Computed values

Q: What does GGA-PBEsol give for an In_Fe center in CuAl2-type FeGe2 (1 in 8)?
A: The N(E) within ~0.4 eV of E_F is 0.586 states/eV per atom, the spin polarization P close to the Fermi level is -24.08 %, the total magnetic moment per cell is 7.29 μ_B and the largest on-site spin moment is 1.500 μ_B.

Task: estimate the HSE03 result for the (11-20) surface of GaNiV (P-6m2) (10.1 Å film).
Answer: calculated energy gap 0.00 eV

Task: estimate the WC result for the (010) surface of InGa2As2Sb (Cm) (8.4 Å film) (remark: doubtful: it includes the strain energy of another functional's geometry).
Answer: E_surf 0.58 J/m²

Task: estimate the r2SCAN+SOC result for the (110) surface of Sc5RuPd4 (P4/mmm) (4.6 Å film).
Answer: E_vac − E_F 3.57 eV

Q: What does optB88-vdW give for a Cd_Ge center in Co7Hf4Ge6 (Im-3m) (1 in 12) (remark: doubtful: it includes the strain energy of another functional's geometry)?
A: The substitutional energy is 1.61 eV.

Task: estimate the r²SCAN result for a Te_P center in RuPSe (P2_1/c) (25% Te).
Answer: a-axis lattice constant 6.083 Å, unit-cell parameter b 6.036 Å, lattice parameter c 6.129 Å, average bond length at the dopant site (4 nearest neighbors) 2.549 Å and change in cell volume per atom 7.059 %

Q: What does SevenNet-l3i5 (machine-learned potential) give for Sc6SiSe5 (C2/m)?
A: The lowest ω_opt(Γ) (< 0 if imaginary) is 84.94 cm⁻¹.

Q: What does r2SCAN+D3(BJ)-ATM give for GaAuZr (Pnma)?
A: The volume is 17.9 Å^3/atom.

Q: What does HSEsol give for a V_Al^× center (site 2 of 3) in ordered In0.4Al0.6P0.2Sb0.8 (Imm2) (50-atom cell)?
A: The calculated max. energy gap near E_F is 0.732 eV and the largest on-site spin moment is 0.042 μ_B.

Task: estimate the GGA-PBEsol result for Ga3InN3As (Cm).
Answer: polycrystalline transverse sound velocity 2.874 km/s and Debye characteristic temperature from elastic data 389.1 K

Q: What does r²SCAN give for CuSrLiF6 (P312)?
A: The largest on-site spin moment is 1.238 μ_B.

Q: What does r²SCAN give for the (010) surface of Mo3WTa (Cm) (4.5 Å film)?
A: The E_surf is 3.02 J/m².

Task: estimate the HSE result for a neutral Sr vacancy in Sr2PtH4 (I4/mmm) (35-atom cell, from the pure elements) (remark: doubtful: it includes the strain energy of another functional's geometry).
Answer: defect formation enthalpy ΔH_f 5.66 eV

Task: estimate the GAM result for the (010) surface of MoAs2 (C2/m) (9.8 Å film).
Answer: E_vac − E_F 4.40 eV

Q: What does LDA give for the (100) surface of Fe4CoPdNi2 (I4mm) (9.0 Å film)?
A: The E_vac − E_F is 4.60 eV.

Q: What does HSE give for the (110) surface of CuNi5 (P4/mmm) (6.9 Å film) (remark: doubtful: it includes the strain energy of another functional's geometry)?
A: The E_surf is 1.10 J/m².

Task: estimate the MS-B86bl result for a slab model of the (001) surface of Pb3S2Br2 (about 8 Å thick (on the ordered crystal's own axes)).
Answer: calculated energy gap 1.94 eV

Q: What does LDA give for the (110) surface of Y3AlN (Cmcm) (13.6 Å film)?
A: The N(E) within ~0.4 eV of E_F is 0.822 states/eV per atom.

Task: estimate the r²SCAN result for AuPd2Zr (I4/mmm).
Answer: ΔH_f -0.76 eV/atom

Q: What does PET-OMat-S (machine-learned potential) give for an In_Al center in AlPdSrBa (R3m) (1 in 7)?
A: The substitutional energy is -0.12 eV.

Q: What does MS1 give for HfSHBr (R3m)?
A: The electron effective mass m* is 0.81 m_0.

Task: estimate the HISS result for a neutral In vacancy (site 5 of 5) in Sr3ScIn12 (P4/mmm) (32-atom cell).
Answer: N(E) within ~0.4 eV of E_F 0.430 states/eV per atom

Task: estimate the r2SCAN+rVV10 result for a V_Al^× center (next to 4 Al, 2 Cu, 6 Ni and 2 Ti) in Al2CuNi2Ti (Amm2) (24-atom cell).
Answer: N(E) within ~0.4 eV of E_F 0.599 states/eV per atom

Task: estimate the r²SCAN result for the (110) surface of Pd4Mn (I4/m) (12.9 Å film) (remark: not the ground state).
Answer: average distance from each atom to its closest neighbor 2.699 Å, z_max − z_min of the slab's atomic positions 11.92 Å and minimum nearest-neighbour distance 2.653 Å

Task: estimate the GGA-PBEsol result for In substituting for Sn (next to 2 Ge and 2 Sn) in Sn3SiGe4 (Pmm2) (1 in 12).
Answer: substitutional energy 0.09 eV

Q: What does GGA-PBEsol give for MgHg2S3 (Imm2)?
A: The ΔH_f is -0.59 eV/atom.

Q: What does MACE-MPA-0 (machine-learned potential) give for ordered ScInTe0.75Se1.25 (Cm) (remark: doubtful: the cell and its end members may not have kept one structure)?
A: The ΔH_mix relative to ScInTe2 (R3m) and ScInSe2 (R3m) is 4.158 meV per atom.

Q: What does GGA-PBEsol give for ZrSbSe (C2/m)?
A: The N(E) within ~0.4 eV of E_F is 0.218 states/eV per atom.

Task: estimate the r²SCAN result for the (11-20) surface of ordered Mg0.8Zn0.2Se (R3m) (8.3 Å film).
Answer: E_surf 0.50 J/m²

Q: What does GGA-PBEsol give for the (001) surface of ordered Cd0.8Hg0.2O (I4/m) (4.7 Å film) (remark: doubtful)?
A: The E_vac − E_F is 5.12 eV.

Task: estimate the MACE-MPA-0 (machine-learned potential) result for TiHf2La4O12 (R-3).
Answer: volume 13.3 Å^3/atom

Q: What does GGA-PBEsol give for a H_i^× center in CuMn2As2O8 (P-1) (26-atom cell)?
A: The calculated energy gap between occupied and unoccupied states is 0.000 eV.